When Mg on Ga's site next to interstitial Li in zinc-blende GaAs in F-43m (charge 0, C2v symmetry, atom: the defect's Li, with 4 As, 5 Ga and 1 Mg as neighbours) is calculated with r2SCAN meta-GGA, the highest local vibrational mode (LVM) frequency with only this atom allowed to move is 371 1/cm, the single-atom vibrational frequency along the axis of intermediate stiffness with all other atoms frozen is 366 1/cm and the lowest vibrational wavenumber from the single-atom partial Hessian (all other atoms frozen) is 351 1/cm.

We ran r2SCAN meta-GGA on a nearest-neighbor V_C–B_C pair in zinc-blende CSi (3C polytype, charge +1, Cs symmetry, atom: the defect's B, with 4 Si as neighbours) and found that its highest local vibrational mode (LVM) frequency with only this atom allowed to move is 847 1/cm, its single-atom vibrational frequency along the axis of intermediate stiffness with all other atoms frozen is 820 1/cm and its lowest vibrational wavenumber from the single-atom partial Hessian (all other atoms frozen) is 711 1/cm.